First-principles data

crystal	case	functional	remark	result
gaseous GaH2(OH2)	name: aquadihydridogallium	G0W0@ωB97X-D3(BJ)//ωB97X-D3(BJ)	not checked against measurements	electron binding energy of occupied level 1, numbered downward from the highest with degenerate levels taken together 7.1 eV; electron binding energy of occupied level 2, numbered downward from the highest with degenerate levels taken together 10.3 eV; electron binding energy of occupied level 3, numbered downward from the highest with degenerate levels taken together 10.8 eV; electron binding energy of occupied level 4, numbered downward from the highest with degenerate levels taken together 12.8 eV; electron binding energy of occupied level 5, numbered downward from the highest with degenerate levels taken together 13.2 eV; electron binding energy of occupied level 6, numbered downward from the highest with degenerate levels taken together 15.0 eV
hydroxylated α-Al2O3(0001), with 15.3 bridging OH per nm²	C atom (in a molecule with no bond to the surface; bonded to O and 2 C; one of 2 alike) of intact adsorbed acetylacetone (enol), coverage 0.73 per nm²	r2SCAN ΔSCF on r2SCAN+rVV10 geometries	not checked against measurements; less sure, as electrons probably drifted into a level that the hole pulls down	C 1s binding energy shift referenced to the C bonded to O and 2 C in gas-phase Hacac, C-O bond length 1.25 Å, C-C bond lengths 1.43 to 1.50 Å -0.91 eV; final-state (screening) part of the C 1s shift (relative to C bonded to O and 2 C in gaseous Hacac, C-O 1.25 Å, C-C 1.43 to 1.50 Å) -0.95 eV